LaSb2CoO6 [R3], pressurized to 7.5 GPa; CHGNet 0.3.0 (machine-learned potential); V/N 13.1 Å³ per atom
CoPt3Cu3 [Imm2], (001)-plane biaxial strain: +2.25%, cell clamped out of plane; PBEsol; mean nearest-neighbour (NN) spacing 2.531 Å; minimum distance from Co to its nearest neighbors 2.502 Å; longest center-to-vertex distance in the Co coordination polyhedron 2.724 Å
TiNbAl6 [Cmmm]; WC; density of states N(E) averaged over approximately EF ± 0.2 eV 0.316 states/eV per atom
Cd2SeTe [P3m1], +0.8% (0001) biaxial strain; PBE; ε⊥ (normal to the (0001) plane) -0.628 %
Ga3AlP2As2 [Pm], -1.6% biaxial strain in the (001) plane; GLLB-SC; calculated direct band gap 1.895 eV
La3In [P63/mmc], -2.4% biaxial strain in the (10-10) plane; PBEsol; lattice constant c 5.426 Å; theoretical density 7.343 g cm⁻³; mean nearest-neighbour (NN) spacing 3.249 Å; minimum distance from La to its nearest neighbors 3.197 Å; longest center-to-vertex distance in the La coordination polyhedron 3.863 Å; ε⊥ (normal to the (10-10) plane) 2.395 %
TiRuO4 [P-42_1m], under uniaxial strain of -1% in the [001] direction; AM05; density of states N(E) averaged over approximately EF ± 0.4 eV 0.518 states/eV per atom
Ge3Si5 [Amm2], -2.4% uniaxial strain along [010]; GFN1-xTB (tight binding); lowest zone-center optical phonon frequency (negative if imaginary) 62.41 cm-1